First-principles data

| compound | system | functional | remark | absolute IR intensity A per cell (E-field perpendicular to the surface) [km/mol] |
|---|---|---|---|---|
| clean Si(111)-2×2 with adatoms | band of the antisymmetric deformation of GeH3 bonded to Si (2 modes per cell) at the reacting site after the step GeH4(g) → GeH3* + H* (at an adatom and the nearest rest atom (bare Si and bare Si)), 1.5 nm² cell | r2SCAN+rVV10 | not checked against measurements; this method's intensities are noisy on Si and Ge, and weak ones by twofold or more; the product may have lower forms | 0.1 |
| dried amorphous SiO2, with strained, exposed Si and 1.4 free OH per nm² | band of the bend of OH bonded to Si (mixed with the Si-O stretch of OH bonded to Si; one mode per cell) at the reacting site before the step O-H* + SiMe3(NMe2) → O-SiMe3* + HNMe2, 1.5 nm² cell | rev-vdW-DF2 | not checked against measurements; one small patch, and a learned potential made the glass | 57 |